Calculated properties

InAs (F-43m), Ca on In's site at the intrinsic stacking fault on (111), charge -1 by r²SCAN (VASP) => Bader charge of Ca (on the site nearest the fault plane) 1.4 e, shortest Ca-As distance (on the site nearest the fault plane) 2.802 Å, displacement of Ca off its site (on the site nearest the fault plane) 0.04 Å, Bader charge of Ca (far from the fault) 1.4 e, shortest Ca-As distance (far from the fault) 2.799 Å, displacement of Ca off its site (far from the fault) 0.01 Å